Calculated properties

At the PBEsol ΔSCF on r²SCAN geometries level, a substitutional copper impurity at the titanium site in rutile TiO2 (P42/mnm, tetragonal) (charge -3, atom: Ti with 6 O at 1.84 to 2.05 Å, 3.5 Å from the defect) (remark: such values missed their lab check, which had only other elements; less sure, as charge may have moved towards the hole) shows a ΔEB(Ti 2p) relative to the perfect crystal of -0.61 eV.
At the r²SCAN level, an In atom (with a share of the trapped electrons; neighbours O at 2.11, 2.12, 2.13 and 2.18 Å; nearest metal Zn at 2.83 Å; 2.09 Å from the defect) at an O vacancy (charge 0; the missing O was bonded to 3 In and 1 Zn; nearest metals Zn at 1.5 Å, In at 2.1 Å, In at 2.1 Å, In at 2.6 Å and In at 3.5 Å) in amorphous multicomponent oxide with In, Ga and Zn cations in a mole ratio of 2:1:1 (remark: not checked against measurements; a learned potential made the glass; it may ionize in a larger cell; with the core hole its sign may differ) shows an initial-state In 1s core-level shift (CLS) from the mean In binding energy in the defect-free film of 0.11 eV and a defect-induced initial-state shift in the In 1s binding energy of the same atom of 0.22 eV.
According to HSE06, a substitutional mercury impurity at the silicon site in α-quartz SiO2 (charge -1, spin 1/2, about C2 symmetry, nucleus: O with 1 Si at 1.59 Å and 1 Hg at 1.98 Å, 1.98 Å from the atom with the most spin, mean of 2 alike) has a local p-channel spin population (PAW-sphere projection) of 0.109 electrons.
At the PBE0-D3(BJ)/SMD//B3LYP-D4 level, Si–N bond cleavage in water of the SiON model cluster Si(OSiH3)3–NHSiH3 by HF2⁻ accompanied by NH4⁺ (associative mechanism, 3 additional explicit waters, preformed etchant complex at 1 mol/L) (remark: this method missed its lab check; ωB97M-V's Si-N barriers are far below those from measured etch rates) shows an overall free-energy barrier ΔG‡ (25 °C, largest climb from the reactants or any earlier minimum) of 58.4 kJ mol⁻¹ and a per-bond log10 TST rate (rate in s⁻¹) for 1 M preassociated etchant at T = 25 °C of 2.6.
At the DLPNO-CCSD(T)/CBS//B3LYP-D4 plus ωB97M-V/SMD solvation level, the aqueous reaction of water with the AlN model cluster AlCl2(H2O)-NH2 that breaks the Al–N bond (hydrolyzed in pure water, 3 more waters included explicitly) (remark: this method missed its lab check; the metal has fewer neighbors than in many solids, so may react far more easily than its film; the metal may hold too few waters; ωB97M-V's barriers on metals are below measured ones) shows an overall free-energy barrier ΔG‡ (25 °C, largest climb from the reactants or any earlier minimum) of 36.6 kJ mol⁻¹ and a log10 of the Eyring rate constant per bond (s⁻¹) in pure water at 25 °C of 6.4.
According to G0W0@ωB97X-D3(BJ)//ωB97X-D3(BJ), gaseous SiCl3(O2CH) (name: trichloro(formato)silane) (remark: not checked against measurements) has an IE of occupied level 14, numbered from the top with degenerate levels merged of 22.3 eV, an IE of occupied level 15, numbered from the top with degenerate levels merged of 25.9 eV, an IE of occupied level 16, numbered from the top with degenerate levels merged of 26.8 eV, an IE of occupied level 17, numbered from the top with degenerate levels merged of 32.3 eV and an IE of occupied level 18, numbered from the top with degenerate levels merged of 34.6 eV.
According to PBEsol on HSE06 geometries, the aluminum–copper complex (Al_{Hf}–Cu_{i}) in monoclinic HfO2 (P21/c, monoclinic) (charge -1, spin 1/2, about C1 symmetry, nucleus: O with 1 Al at 1.89 Å, 1 Cu at 1.95 Å and 2 Hf at 2.12 to 2.16 Å, 1.95 Å from the atom with the most spin) (remark: this charge is never the stable one; the sign means little, as η is near 1) has a ¹⁷O CQ of -2.10 MHz.
According to rev-vdW-DF2, the reaction AlH3(N(CH3)3)* → AlH2(N(CH3)3)* + H* on Al/Ni-terminated NiAl(110) precovered with 3.0 Me-amd per nm² (1.64 nm² cell, Me-amd: N,N'-dimethylacetamidinate) (remark: getting through the layer probably has a higher barrier) has a TS Al···H distance (bond cleavage) of 2.39 Å, a ν‡ (magnitude of the imaginary frequency, fixed slab) of 253 cm^-1, a net Bader charge on the adsorbate in the activated complex of -0.02 e and an E_ZPE(TS) − E_ZPE(IS) of 0.02 eV.
At the r²SCAN level, Ir interstitial in a-Si4O5N2 (net charge 0, mean of per-cell minimum-energy sites) (remark: this method missed its lab check; a learned potential made the glass) shows a nearest-neighbor distance of Ir of 1.94 Å.
At the HSE06-D3(BJ)//r²SCAN+rVV10 level, the etch step (*N)2(*NH)Si(OCH3) + HCl(g) → (*N)2(*NH)SiCl + CH3OH(g) (HCl replacing OCH3) on β-Si3N4(0001) surface with 6.0 NH2 groups and 6.0 NH groups per nm² (cell area 1.50 nm²) shows a computed initial thin-slab band gap including surface states of 4.23 eV, a highest occupied level of the slab relative to the vacuum level before reaction of -4.88 eV, a slab LUMO energy vs. vacuum before the reaction step of -0.65 eV, a computed thin-slab E_gap incl. surface states after reaction and desorption of any volatile product of 4.36 eV, a highest occupied eigenvalue of the reacted slab, referenced to the vacuum level, with no gas-phase products present of -5.13 eV and a vacuum-referenced energy of the slab's lowest unoccupied state after reaction and desorption of any volatile product of -0.77 eV.
According to a mean-field microkinetic model on optB88-vdW//rev-vdW-DF2 (worse than guessing on published processes), tungsten thermal ALD on W(110), precursor W(CO)6, second reactant O3, third reactant H2 (doses: 10 Pa for 2 s then 100 Pa for 10 s then 100 Pa for 10 s, with 5 s purges) (remark: this model missed its lab check; the model has no sink for the precursor's carbon, so any that stays limits growth; saturation is unsure, as dense layers rebuild the surface) has a minimum temperature of the ALD window, scanned from 50 to 400 °C of 300 °C.
According to HSE06, interstitial H near the interface of monoclinic ZrO2(001) on amorphous SiO2 (1.5 Å into the amorphous SiO2 from interface 1, bonded to 1 O at charge +1, bonded to 1 Si at charge -1) (remark: one site in one model; includes a wider rearrangement of the stack; the H stays a proton, with its electrons on the stack's own atoms; not converged with the cell's size; its depth differs with its charge; this method missed its lab check) has a U_eff (q = 0) of -2.04 eV.
At the PBEsol level, a kink in the step along [011] on the (100) surface of Rh (Fm-3m) (unreconstructed, from the vicinal (11 -2 1) surface with kinks 8.0 Å apart and terraces 9.8 Å wide, for the Rh atom with 9 neighbours within 3.20 Å) shows a z − z_bulk (z along the outward normal of the vicinal surface) of 0.00 Å, a mean bond strain with respect to the bulk crystal of -0.6 % and a mean energy of the filled d states (EF set to zero) of -2.57 eV.
At the r²SCAN level, bulk ZnTe (F-43m) in which 1.56% of the zinc sites are occupied by gallium (impurity density 2.8×10²⁰ cm⁻³) (periodic doping, neutral charge state, lattice vectors held at pristine r2SCAN+rVV10 values, SOC off) (remark: not checked against measurements; its carriers are neither clearly free nor bound) shows a host-core-aligned shift of the valence band maximum (VBM) with doping of -0.006 eV, a valence-band-edge spectral weight after doping of 100 %, a Ga-projected weight of the valence-band edge of 0.1 % and a valence band edge spin splitting (minority minus majority) of 0.005 eV.
At the LAK on r²SCAN geometries level, an H atom (neighbours Zn at 1.60 Å (which has 3 O), Zn at 1.85 Å (4 O); nearest O at 2.58 and 2.74 Å) at an O vacancy holding two H (charge 0; as two H on metals; the missing O was bonded to 1 Ga and 2 Zn; nearest metals Ga at 1.9 Å, Zn at 1.9 Å, Zn at 2.1 Å, Zn at 3.1 Å and Ga at 3.3 Å) in amorphous multicomponent oxide with In, Ga and Zn cations in a mole ratio of 1:1:2 (remark: such values missed their lab check, which had only other elements; a learned potential made the glass) shows a ²H quadrupole coupling C_Q (eQV_zz/h) of 0.065 MHz and an electric field gradient asymmetry parameter of 0.37.
At the HSE06 level, the silicon–hydrogen complex (Si_{Hf}–H_{i}) in hafnon (HfSiO4) (charge 0, spin 1/2, about C1 symmetry, nucleus: O with 1 Si at 1.61 Å and 1 Hf at 2.05 Å, 2.47 Å from the atom with the most spin) (remark: this charge is never the stable one) shows a ¹⁷O Fermi contact term of -26.5 MHz, an A_dip(¹⁷O) (A∥ = A_iso + 2A_dip) of -6.19 MHz, a ¹⁷O CQ of -3.26 MHz, an asymmetry parameter η of 0.46, a net spin within the atom's Voronoi cell of 0.042 electrons and a s contribution to the site's PAW-sphere spin magnetisation of 0.003 electrons.